First-principles data

DFT (LDA) gives AuCNS in P63mc a cell volume per atom of 20.0 Å³/atom.
PBE+D3(BJ) gives WMo3Te8 in Pm (+2% biaxial strain in the (001) plane, other dimensions held) a density of states within about 0.4 eV of the Fermi energy of 0.370 states/eV per atom, an energy difference ΔE with respect to the unstrained lattice of 10.54 meV/atom and an average in-plane stress (σxx + σyy)/2 (tensile > 0) of 3.496 GPa.
PET-OMAD-S (machine-learned potential) gives Sn2ScIn in Fm-3m a formation enthalpy of -0.11 eV/atom.
PET-OMat-S (machine-learned potential) predicts that NiSi2 in Fm-3m (remark: without LO-TO splitting) has an ω_max(Γ) of 300 cm⁻¹.